DFT results

ZrAl (space group Cmcm), 0.2 at.% excess Zr; r²SCAN + dilute-defect thermodynamics (remark: this method missed its lab check on diffusion in compounds; a lower path may exist); effective activation energy at 300 °C of diffusion by the divacancy, formation plus migration (along c) 5.56 eV